{"compound": "gas-phase dissociation Hf(OMe)4(CO) → Hf(OMe)4 + CO", "method": "B2GP-PLYP-D3(BJ)//ωB97X-D3(BJ)", "remark": "not checked against measurements", "bond dissociation energy at 0 K [eV]": 0.11}
{"compound": "gaseous InMe3(OMe2)⁻", "system": "doublet, in loosely held pieces, anion of: (dimethyl ether)trimethylindium", "method": "ωB97X-D3(BJ)", "remark": "the ion is at best metastable", "shortest In-C distance [Å]": 2.234, "In-O distance [Å]": 4.805}
{"compound": "aqueous [Hf(H3SiO4)(OH)(H2O)5]²⁺", "system": "distorted pentagonal bipyramidal, singlet, ligand bound by 1 O, protonated at O ×3; ligand, in any protonation state: silicate", "method": "B3LYP-D4/C-PCM with no outer waters", "bond length from Hf to the ligand's O [Å]": 2.015, "bond length from Hf to hydroxide [Å]": 1.972, "shortest bond length from Hf to water [Å]": 2.220, "longest bond length from Hf to water [Å]": 2.313}
{"compound": "tetragonal (P42/nmc) phase of ZrO2 doped with Ba on 3.12% of cation sites, with 1.56% of the O sites vacant for charge compensation", "system": "fully relaxed Zr31BaO63 supercell, one special quasi-random structure", "method": "HSE06", "remark": "not checked against measurements; the tetragonal cell is distorted, and is tetragonal only on average; the cell is held, and may deform if free", "mean optical permittivity": 4.66}